Computed values

Calculations on form 2 of the Σ13(510) CSL boundary in Cu with r2SCAN meta-GGA yield a grain boundary formation energy of 1.065 J m⁻², an excess volume V_ex of 0.339 Å and a resistance-area product of 0.145 fΩ m².

Calculations on a Σ = 13 (134) boundary in molybdenum with r2SCAN meta-GGA yield a grain boundary formation energy of 1.953 J m⁻², an excess volume V_ex of 0.276 Å and a resistance-area product of 0.755 fΩ m².